Computed values

PBEsol run on Mg4Sc4Sn4PN11 (space group P1), two solute atoms far from each other finished: pair binding energy (negative = bound) = -0.658 eV
r2SCAN+D3(BJ)-ATM+SOC run on Heusler TiPd2Al finished: electronic density of states near the Fermi level (within about 0.4 eV) = 0.702 states/eV per atom
HSE12s run on HgC4N2H4Br2 (space group C2/m), (100) surface, 11.9 Å film finished: E_vac − E_VBM = 6.60 eV
PBEsol run on kagome metal KV3Sb5, Bi_Sb (6-fold site), site fraction 1/15 finished: ΔE_sub = 0.67 eV